First-principles data

Co2Ru5 (No. 166); r2SCAN meta-GGA (remark: the magnetic order is undecided); largest site-resolved magnetic moment 2.01 μB; net magnetization 0.46 T; absolute spin polarisation at the Fermi level 9 %; magnetic energy difference ΔE = E_other − E_FM (lowest-energy other order) 2 meV per magnetic atom
Cr4Ti5Si3O20 (P1); r²SCAN+U (remark: the magnetic order is undecided); largest site-resolved magnetic moment 2.42 μB; net magnetization 0.14 T; magnetic energy difference ΔE = E_other − E_FM (lowest-energy other order) -36 meV per magnetic atom
W4CrFePtCu (No. 2); r2SCAN meta-GGA; largest site-resolved magnetic moment 3.21 μB; absolute spin polarisation at the Fermi level 10 %; magnetic energy difference ΔE = E_other − E_FM (lowest-energy other order) -111 meV per magnetic atom
Sr12Co5MnGa6As6O18 (No. 21); r2SCAN meta-GGA; largest site-resolved magnetic moment 3.26 μB; net magnetization 0.00 T; absolute spin polarisation at the Fermi level 0.00 %; magnetic energy difference ΔE = E_other − E_FM (lowest-energy other order) -51.6 meV per magnetic atom
Ni3WO6 (R3); r²SCAN+U; largest site-resolved magnetic moment 1.68 μB; net magnetization 0.00 T; magnetic energy difference ΔE = E_other − E_FM (lowest-energy other order) -7.4 meV per magnetic atom
Ho4Ga2AlSi2 (No. 63); r2SCAN meta-GGA (remark: 4f moments left out; the magnetic order is undecided); largest site-resolved magnetic moment 0.08 μB; net magnetization 0.03 T; absolute spin polarisation at the Fermi level 6 %
Ga2IrO5 (No. 12); r2SCAN meta-GGA (remark: the magnetic order is undecided); largest site-resolved magnetic moment 0.18 μB; net magnetization 0.01 T; absolute spin polarisation at the Fermi level 1 %; magnetic energy difference ΔE = E_other − E_FM (lowest-energy other order) 0.0 meV per magnetic atom
NiAu4S3 (Pm); r²SCAN+rVV10 (remark: the magnetic order is undecided); largest site-resolved magnetic moment 1.30 μB; net magnetization 0.02 T; absolute spin polarisation at the Fermi level 24 %
CaRuSb2Te6 (No. 31); r2SCAN meta-GGA (remark: the magnetic order is undecided); largest site-resolved magnetic moment 0.23 μB; net magnetization 0.01 T; absolute spin polarisation at the Fermi level 17 %; magnetic energy difference ΔE = E_other − E_FM (lowest-energy other order) 0.0 meV per magnetic atom
RuIrO3 (No. 6); r2SCAN meta-GGA; largest site-resolved magnetic moment 0.66 μB; net magnetization 0.05 T; absolute spin polarisation at the Fermi level 0.00 %
La2CuAlO6 (R32); HSE06 hybrid DFT; largest site-resolved magnetic moment 1.05 μB; net magnetization 0.00 T
Ba3ScRhBi4 (No. 8); r2SCAN meta-GGA (remark: the magnetic order is undecided); largest site-resolved magnetic moment 0.19 μB; net magnetization 0.01 T; absolute spin polarisation at the Fermi level 3 %; magnetic energy difference ΔE = E_other − E_FM (lowest-energy other order) 0.0 meV per magnetic atom
Y4Co5Ru (No. 5); r2SCAN meta-GGA; largest site-resolved magnetic moment 1.77 μB; net magnetization 0.00 T; absolute spin polarisation at the Fermi level 0.00 %; magnetic energy difference ΔE = E_other − E_FM (lowest-energy other order) -18 meV per magnetic atom
Fe11Co5 (No. 221); r2SCAN meta-GGA; largest site-resolved magnetic moment 2.91 μB; net magnetization 2.45 T; absolute spin polarisation at the Fermi level 38 %; magnetic energy difference ΔE = E_other − E_FM (lowest-energy other order) 108 meV per magnetic atom
Y3FeNi (No. 12); r2SCAN meta-GGA; largest site-resolved magnetic moment 2.45 μB; magnetic energy difference ΔE = E_other − E_FM (lowest-energy other order) -9.9 meV per magnetic atom
MnFe3Al8 (No. 136); DFT (PBEsol) (remark: the magnetic order is undecided); largest site-resolved magnetic moment 1.01 μB; net magnetization 0.00 T; absolute spin polarisation at the Fermi level 0.00 %; magnetic energy difference ΔE = E_other − E_FM (lowest-energy other order) -2 meV per magnetic atom
CaAgCoF6 (No. 2); r²SCAN+U; largest site-resolved magnetic moment 3.08 μB; net magnetization 0.00 T; absolute spin polarisation at the Fermi level 100 %; magnetic energy difference ΔE = E_other − E_FM (lowest-energy other order) -31 meV per magnetic atom
NiPd6Sn (No. 123); DFT (PBEsol); largest site-resolved magnetic moment 0.76 μB; net magnetization 0.00 T; absolute spin polarisation at the Fermi level 0.00 %; magnetic energy difference ΔE = E_other − E_FM (lowest-energy other order) -4 meV per magnetic atom
NiGaO3 (No. 2); r²SCAN+U; largest site-resolved magnetic moment 1.68 μB; net magnetization 0.00 T; magnetic energy difference ΔE = E_other − E_FM (lowest-energy other order) -3 meV per magnetic atom
InNbTe3 (No. 2); r²SCAN+rVV10 (remark: the magnetic order is undecided); largest site-resolved magnetic moment 0.38 μB; net magnetization 0.03 T; absolute spin polarisation at the Fermi level 16 %; magnetic energy difference ΔE = E_other − E_FM (lowest-energy other order) 0.0 meV per magnetic atom
BiZn2FeO5 (P63/mmc); r²SCAN+U; largest site-resolved magnetic moment 3.88 μB; net magnetization 0.00 T; magnetic energy difference ΔE = E_other − E_FM (lowest-energy other order) -160 meV per magnetic atom
TiRu2P3 (No. 31); r²SCAN+rVV10 (remark: the magnetic order is undecided); largest site-resolved magnetic moment 0.14 μB; net magnetization 0.03 T; absolute spin polarisation at the Fermi level 0.00 %; magnetic energy difference ΔE = E_other − E_FM (lowest-energy other order) 1 meV per magnetic atom
Sn2VO6 (No. 31); r²SCAN+U+rVV10 (remark: the magnetic order is undecided); largest site-resolved magnetic moment 0.83 μB; net magnetization 0.12 T; magnetic energy difference ΔE = E_other − E_FM (lowest-energy other order) 0.0 meV per magnetic atom
VWN3 (P3m1); r2SCAN meta-GGA; largest site-resolved magnetic moment 0.25 μB; net magnetization 0.01 T; absolute spin polarisation at the Fermi level 24 %; magnetic energy difference ΔE = E_other − E_FM (lowest-energy other order) 13 meV per magnetic atom